DFT results

We ran GW (G0W0@r2SCAN) on a substitutional Sn impurity at the In site (Sn_{In}) in InPbCsCl6 (P312) (25% Sn-doped) (remark: doubtful) and found that its calculated width of the largest electronic gap close to EF is 2.326 eV.
We ran hybrid DFT (HSE06) on GaInPAs (P2221) and found that its calculated width of the largest electronic gap close to EF is 1.160 eV and its calculated energy gap between occupied and unoccupied states is 1.160 eV.